Simulation summary

According to DFT-PBEsol, Cs2La2TeSe3 (space group P3m1) has a volume of 36.4 Å³/atom.